Computed values

PtCo₂Pd in No. 156, in the unit cell of FeCo₂Pd / rMS-RPBEl / net spin moment 1.05 μB per atom
Cs₂CrClBr₅ in No. 107, biaxially strained by +2.4% in the (001) plane / AM05 / net spin moment 0.25 μB per atom
Hf₅MoCo₄ in No. 123, [100]–[001] shear strain: +4.5% / DFT (PBEsol) / net spin moment 0.14 μB per atom
Mn2Ga2Si in P-3m1, -3% biaxial strain in the (0001) plane / MGGAC / net spin moment 0.90 μB per atom